First-principles data

At the learned potential, on a structure that it relaxed and DFT didn't level, the (210) face of TiCuSi (Pnma, no. 62) (slab: large) shows an adsorption energy of H2O by a learned potential, on a structure that it relaxed and DFT didn't of -0.98 eV, an adsorption energy of NH3 by a learned potential, on a structure that it relaxed and DFT didn't of -1.32 eV and an adsorption energy of H2O less that of NH3 by a learned potential, on a structure that it relaxed and DFT didn't of 0.34 eV.
According to learned potential, on a structure that it relaxed and DFT didn't, the (0001) face of Ti2VMo2Rh3C4 (P63/mmc, no. 194) (slab: large) has an adsorption energy of H2O by a learned potential, on a structure that it relaxed and DFT didn't of -0.47 eV, an adsorption energy of NH3 by a learned potential, on a structure that it relaxed and DFT didn't of -0.99 eV and an adsorption energy of H2O less that of NH3 by a learned potential, on a structure that it relaxed and DFT didn't of 0.51 eV.